trigonal Ga₂PN (P3m1) was studied in PBEsol, where its average volume per atom equals 15.5 A^3/atom.